{"compound": "W3Zr2N5", "space_group": "R-3m, #166", "method": "GGA-PBEsol", "density of states within about 0.2 eV of the Fermi energy [states/eV per atom]": 0.463}